Computed values

ScNiGa2 (Cmcm), r2SCAN structure, axes a < c < b
functional: HSE06 hybrid DFT
Sharvin conductance per unit area through the (001) plane: 0.410 ×10¹⁵ S/m²
Sharvin conductance per unit area through the (100) plane: 0.580 ×10¹⁵ S/m²
Sharvin conductance per unit area through the (010) plane: 0.411 ×10¹⁵ S/m²
Sharvin conductance per unit area through the (110) plane: 0.565 ×10¹⁵ S/m²
Sharvin conductance per unit area through the (101) plane: 0.549 ×10¹⁵ S/m²
Sharvin conductance per unit area through the (011) plane: 0.453 ×10¹⁵ S/m²

half-Heusler MgNiBi
functional: r2SCAN (VASP)
remark: not checked against measurements
Sharvin conductance per unit area through the (001) plane: 0.668 ×10¹⁵ S/m²
Sharvin conductance per unit area through the (110) plane: 0.658 ×10¹⁵ S/m²
Sharvin conductance per unit area through the (111) plane: 0.682 ×10¹⁵ S/m²
direction-averaged specific Sharvin conductance: 0.669 ×10¹⁵ S/m²

NbPtGe (Pnma, #62), r2SCAN-relaxed structure, b < a < c
functional: r2SCAN+SOC
Sharvin conductance per unit area through the (111) plane: 0.316 ×10¹⁵ S/m²

SrNi2P4 (Fddd), r2SCAN structure, axes a < b < c
functional: LAK
Sharvin conductance per unit area through the (111) plane: 0.295 ×10¹⁵ S/m²